Calculated properties

YRh5 contact to GaAs (001)
functional: r2SCAN with HSE06 band edges
remark: this method failed its lab check
Schottky barrier Φn: 0.55 eV
Schottky barrier Φp: 0.67 eV

β-Al1.25In0.25Ga0.5O3/β-Al0.25Ga1.75O3 on β-Ga2O3(−201)
functional: a dielectric-dependent hybrid with spin–orbit coupling
CBO (second layer − the first layer): -0.617 eV
calculated energy gap of the first layer: 5.958 eV
calculated energy gap of the second layer: 5.247 eV

a-La0.8P0.2O1.7/4H-SiC insulator-semiconductor interface
functional: r2SCAN with hybrid band edges
remark: a learned potential made the glass
hole injection barrier: 1.555 eV

Ta2Ni (110) grown on Si2N2O (010)
functional: r2SCAN+rVV10
remark: this method failed a lab check: work of separation
separation work: 3.91 J/m^2

RhPb2 contact to Si (110)
functional: r2SCAN with HSE06 band edges
remark: this method failed its lab check
Schottky barrier Φn: 0.64 eV
Schottky barrier Φp: 0.48 eV

ZrPd3 on Ge(001)
functional: r2SCAN with HSE06 band edges
remark: this method failed its lab check
Schottky barrier Φn: 0.58 eV
Schottky barrier Φp: 0.07 eV

crystalline NiPt on a-Al2O3
functional: r2SCAN with HSE06 band edges
remark: a learned potential made the glass; doubtful
Schottky barrier Φp: 3.148 eV

I-4 ZnAl2Se4(100) on R-3m Ba3As2O8(01-15)
functional: r2SCAN+rVV10 with HSE06 band edges
VBO (film − the substrate): 1.19 eV
CBO (film − the substrate): -1.85 eV

InSe/phosphorene heterobilayer
functional: r2SCAN+rVV10 with HSE06 band edges
CBO (top layer − the bottom layer): -0.244 eV

BiOI/PtSe2 heterobilayer
functional: r2SCAN+rVV10 with HSE06 band edges
remark: this method failed a lab check: barrier for holes
VBO (bottom layer − the top layer): 0.981 eV

Im-3m Ta(110) on I4mm Pb2ZrTiO6(110) [perovskite (100)]
functional: r2SCAN+rVV10
remark: this method failed a lab check: work of separation
separation work: 2.28 J/m^2

BaCu2Se2 (001) grown on InAs (110)
functional: r2SCAN+rVV10
separation work: 0.97 J/m^2
shortest distance across the interface: 2.33 angstrom
interface dipole potential step ΔV: 0.70 eV

film of PbSe (100) on FeGa3 (001)
functional: r2SCAN+rVV10 with HSE06 band edges
VBO (film − the substrate): 0.28 eV

AgBr (100) grown on InSb (100)
functional: r2SCAN+rVV10
separation work: 0.67 J/m^2
shortest distance across the interface: 2.70 angstrom
interface dipole potential step ΔV: 0.15 eV

P3121 Te(10-10) on I4/m Ba2CaWO6(110)
functional: r2SCAN+rVV10
separation work: 0.61 J/m^2
shortest distance across the interface: 2.14 angstrom
interface dipole potential step ΔV: 2.32 eV

Pt (001)/CaF2 (110) (fluorite type) stack
functional: r2SCAN+rVV10 with HSE06 band edges
Schottky barrier Φn: 5.36 eV